- SnGe3Si2N8 (C2): GGA-PBEsol volume 11.3 Å³ per atom